CaPd2Ag4 in I4/mmm, neutral Ag self-interstitial (Ag_i), simulation box of 28 atoms | PBEsol | DOS within ~0.4 eV of E_F 0.356 states/eV per atom
AuAsO4 in I-4 | PBEsol | bulk modulus B 52 GPa